Computed values

Calculations on a (10-10) film of MgSc3In2 (about 9 Å thick ({211} on the underlying cubic axes), with Al for the outermost In) with HSE06 yield a work function φ of 3.66 eV.
With MVS, we obtain for the (110) face of GaInPd₂ in P4/mmm (4.3 Å thick layer) a work function φ of 4.58 eV.
Calculations on the (110) face of AsRhTi in F-43m (6.2 Å thick layer) with SCAN+rVV10 yield a work function φ of 4.23 eV.
Calculations on a (10-10)-cut slab of AlAu₅ (t_film ≈ 13 Å, surface ∥ parent {11-20}_hex, Ag replacing the outermost Au) with PBEsol yield a work function φ of 4.41 eV.
Calculations on the (10-10) face of CoW in R-3m (6.2 Å thick layer) with PBEsol yield a work function φ of 4.83 eV.
With r2SCAN, we obtain for the (100) surface of LaPd2Ga2 in P4/nmm (4.4 Å film) a work function φ of 4.00 eV.
With r2SCAN, we obtain for a (010) film of VCr (about 10 Å thick ({110} on the underlying cubic axes)) a work function φ of 4.99 eV.
Calculations on the (010) surface of RuAgO4 in P-1 (14.4 Å film) with PBEsol yield a work function φ of 5.51 eV.